Calculations on He trapped at a vacancy of Al in Mo3Al (Pm-3n) (He next to 12 Mo) with r²SCAN+rVV10 on rescaled r²SCAN geometries (remark: not checked against measurements) yield a binding energy E_b between the vacancy and the He interstitial (zero-point vibrations omitted, positive if binding is favourable) of 2.72 eV and a trapping energy of interstitial helium at the vacancy (positive if trapping is favourable, including r2SCAN zero-point energy) of 2.75 eV.

Calculations on He bound to the Ti vacancy in TiC (Fm-3m) (He coordinated by 5 Ti and 14 C, host C displaced from the lattice sites) with PBEsol on rescaled r²SCAN geometries (remark: not checked against measurements; the lone vacancy reconstructs, with host C displaced off the lattice sites) yield a binding energy E_b between the vacancy and the He interstitial (zero-point vibrations omitted, positive if binding is favourable) of 2.91 eV and a trapping energy of interstitial helium at the vacancy (positive if trapping is favourable, including r2SCAN zero-point energy) of 2.92 eV.